First-principles data

Task: estimate the r2SCAN+rVV10 result for cubic Mg₆Si₂N (111) (Fm3̄m) (9.8 Å film).
Answer: E_vac − E_VBM 4.1 eV